Co3Fe4Ni (P4/mmm), +1.5% [110] uniaxial strain
functional: GGA-PBE
average Poisson strain: -0.638 %